Computed values

Task: estimate the DFT-LDA result for tetragonal HfZrCo2Ni2In2 [P-4m2].
Answer: DOS near E_F (about ±0.4 eV) 0.811 states/eV per atom, spin polarization P close to the Fermi level -5.49 % and largest local spin magnetic moment μ_spin 0.362 μB

Q: What does vdW-DF-C09 give for the neutral V_Si defect (site 4 of 9) in triclinic Sn2Ge5Si9 [P1] (32 atoms per supercell, pure elements as reference) (remark: doubtful: it includes the strain energy of another functional's geometry)?
A: The defect formation enthalpy ΔH_f is 1.2 eV.

Q: What does r2SCAN+SOC give for the Ge_C defect (site 2 of 2) in orthorhombic Ti4C3O [Cmmm] (on 1 of 12 sublattice sites)?
A: The DOS near E_F (about ±0.4 eV) is 0.337 states/eV per atom.

Q: What does HSE06 hybrid DFT give for a neutral O vacancy in BaPtBiO6 [P312] (27-atom cell)?
A: The DOS near E_F (about ±0.4 eV) is 0.443 states/eV per atom.

Q: What does DFT (PBEsol) give for monoclinic Sr2AgB2S6 [C2/m]?
A: The DOS near E_F (about ±0.4 eV) is 0.135 states/eV per atom.

Task: estimate the DFT (PBEsol) result for the (001) surface of CoPd2 [I4/mmm] (5.5 Å film).
Answer: DOS near E_F (about ±0.2 eV) 1.125 states/eV per atom, spin polarization P close to the Fermi level -65.63 % and largest local spin magnetic moment μ_spin 2.091 μB

Task: estimate the r2SCAN meta-GGA result for the (001) monoclinic TiTa2W4 surface [C2/m] (d_slab = 14.2 Å).
Answer: γ_surf 3.6 J m⁻²

Q: What does DFT-LDA give for the Al_Cu defect in stannite Cu2ZnGeSe4 [I-42m] (on 1 of 10 sublattice sites)?
A: The computed max. energy gap near E_F is 0.317 eV and the computed highest occupied to lowest unoccupied eigenvalue gap is 0.000 eV.
Experimentally, undoped Cu2ZnGeSe4 (tetragonal) has a band gap of 1.63 eV.

Q: What does DFT-LDA give for rhombohedral ScZrN2 [R-3m] (remark: doubtful: it includes the strain energy of another functional's geometry)?
A: The formation enthalpy is -2.4 eV/atom.

Task: estimate the optB86b-vdW result for the neutral Mg_Sn defect (site 2 of 4) in tetragonal MgLa2Sn9 [P4/mmm] (24 atoms/cell).
Answer: DOS near E_F (about ±0.4 eV) 0.542 states/eV per atom

Task: estimate the MACE-MPA-0 (machine-learned potential) result for tetragonal AgCuCdSiTe4 [I-4].
Answer: formation enthalpy -0.2 eV/atom

Task: estimate the TASK result for the (11-20) rhombohedral RbAu3Si surface [R3m] (d_slab = 6.8 Å).
Answer: electron affinity χ 3.0 eV

Q: What does GAM give for tetragonal Zr3Ni4Bi2Sb2 [I-42m]?
A: The average electron effective mass is 0.45 m_e.

Task: estimate the r2SCAN meta-GGA result for the Ta_W defect in tetragonal MgWRh2 [P4/mmm] (on 1 of 8 sublattice sites).
Answer: DOS near E_F (about ±0.4 eV) 0.538 states/eV per atom

Q: What does r2SCAN meta-GGA give for the (010) orthorhombic ScTi2N2 surface [Immm] (d_slab = 10.3 Å)?
A: The computed energy band gap is 0.0 eV.

Q: What does HSE06 hybrid DFT give for the Hf_Lu defect in monoclinic Sr2LuBiO6 [P2_1/c] (on 1 of 4 sublattice sites)?
A: The computed highest occupied to lowest unoccupied eigenvalue gap is 0.000 eV.

Task: estimate the PBEsol+SOC result for trigonal CoAl11 [P-3m1].
Answer: DOS near E_F (about ±0.4 eV) 0.480 states/eV per atom, largest local spin magnetic moment μ_spin 0.562 μB and magnitude of the largest atomic orbital magnetic moment 0.017 μB

Task: estimate the HSE06 hybrid DFT result for tetragonal SrZrPd2 [P4/mmm].
Answer: DOS near E_F (about ±0.2 eV) 0.547 states/eV per atom and avg. Fermi velocity v_F 4.698 10⁵ m/s

Task: estimate the BLYP result for the neutral V_U defect in AuCu3-type UPb3 [Pm-3m] (32 atoms/cell) (remark: not the ground state).
Answer: DOS near E_F (about ±0.4 eV) 1.639 states/eV per atom, spin polarization P close to the Fermi level 57.01 %, total magnetization of the cell 17.44 μB and largest local spin magnetic moment μ_spin 2.461 μB

Task: estimate the HSE06 hybrid DFT result for the neutral Ti_Pb defect (site 2 of 3) in trigonal Pb3Zr2TiO9 [P3m1] (30 atoms per supercell, pure elements as reference) (remark: doubtful: it includes the strain energy of another functional's geometry).
Answer: defect formation enthalpy ΔH_f -0.9 eV

Task: estimate the PET-OMat-S (machine-learned potential) result for the Pb_Al defect (site 2 of 3) in monoclinic In2Ga3Al3P8 [Pm] (on 1 of 6 sublattice sites).
Answer: energy of substitution 2.1 eV

Q: What does HISS give for a 2D sheet of monoclinic SnPtS2Se2 [Cm] (number of layers: 4)?
A: The computed energy band gap is 0.8 eV.

Task: estimate the PBEsol+D3(BJ) result for As substituting for O (next to 1 Te) in γ-TeO2 [P212121] (1 in 16) (remark: doubtful: it includes the strain energy of another functional's geometry).
Answer: energy of substitution 4.5 eV

Q: What does PET-OMat-S (machine-learned potential) give for Pd2Ag7 [P-31m]?
A: The average volume per atom is 17 Å³ per atom.

Task: estimate the r2SCAN+D3(BJ) result for the Sb_S defect (site 3 of 3) in trigonal In7GaSe5S3 [P3m1] (on 1 of 12 sublattice sites).
Answer: total magnetization of the cell 1 μB and largest local spin magnetic moment μ_spin 0.219 μB

Task: estimate the r2SCAN meta-GGA result for the neutral H_i defect in rhombohedral CdCrF6 [R-3] (32 atoms/cell).
Answer: total magnetization of the cell 9 μB and largest local spin magnetic moment μ_spin 2.074 μB

Task: estimate the DFT (PBEsol) result for the Zn_Ga defect in trigonal GaAl5As2Sb4 [P3m1] (on 1 of 4 sublattice sites) (remark: doubtful: the moment doesn't fit the electron count, so bands are partly filled on this k-mesh).
Answer: total magnetization of the cell 0.516 μB and largest local spin magnetic moment μ_spin 0.039 μB

Task: estimate the HSE06 hybrid DFT result for Pt6Ni2Al [C2/m].
Answer: DOS near E_F (about ±0.2 eV) 0.392 states/eV per atom, spin polarization P close to the Fermi level -16.62 % and largest local spin magnetic moment μ_spin 1.374 μB

Task: estimate the r2SCAN meta-GGA result for the Cd_In defect in tetragonal BaAuIn2Ge [I4mm] (on 1 of 10 sublattice sites).
Answer: DOS near E_F (about ±0.4 eV) 0.334 states/eV per atom

Q: What does r2SCAN meta-GGA give for the neutral V_Pt defect (site 4 of 4) in tetragonal Mg2Pt9Ga [P4/mmm] (24 atoms per supercell, pure elements as reference)?
A: The defect formation enthalpy ΔH_f is 1.2 eV.

Q: What does r2SCAN meta-GGA give for the Al_Fe defect (site 3 of 3) in trigonal Fe3Co5Pd2 [P3m1] (dopant: Al, 11.1%) (remark: doubtful: the cells may differ in a second way, such as a distortion that only some of them made, so their differences needn't come from the stated change)?
A: The unit-cell parameter a is 2.627 angstrom, the cell length c is 20.45 angstrom, the ⟨d_NN⟩ (dopant site, 12-fold coordination) is 2.599 angstrom and the change in average atomic volume is 0.585 %.

Q: What does DFT (PBEsol) give for the (110) surface of VMoFe2 [P4/mmm] (7.7 Å film)?
A: The average nearest-neighbor distance ⟨d_NN⟩ is 2.392 angstrom, the extent of the slab's atomic coordinates along the surface normal is 6.151 angstrom and the minimum nearest-neighbour distance is 2.276 angstrom.